Ca7V3N9 [P2_1/m, #11], Sn_V
functional: the study of a defect (r²SCAN, against HSE06's band edges, with one trapped carrier's self-interaction removed)
defect formation energy E_f (EF at midgap, most favorable chemical potentials): 4.11 eV

wurtzite ZnO [P6_3mc, #186], F_i
functional: the study of a defect (r²SCAN, against HSE06's band edges, with one trapped carrier's self-interaction removed)
defect formation energy E_f (EF at midgap, most favorable chemical potentials): 2.63 eV
interstitial formation energy at mid-gap (elemental reference): -0.17 eV

rutile GeO2, Sb_Ge
functional: the study of a defect (r²SCAN, against HSE06's band edges)
defect formation energy E_f (EF at midgap, most favorable chemical potentials): -0.12 eV

Ga8SbAs7 [F-43m, #216], Li_i
functional: the study of a defect (r²SCAN, against HSE06's band edges)
defect formation energy E_f (EF at midgap, most favorable chemical potentials): 0.43 eV
interstitial formation energy at mid-gap (elemental reference): -0.44 eV